{"compound": "breakup of surface-bound SiCl2I into an adsorbed SiCl2 fragment and one iodine adatom on the scandium/silicon-terminated (010) face of ScSi (c the shortest axis, b the longest)", "method": "rev-vdW-DF2", "remark": "this method missed its lab check; further bonds break past the saddle", "activation barrier relative to the adsorbed reactant [eV]": 0.11}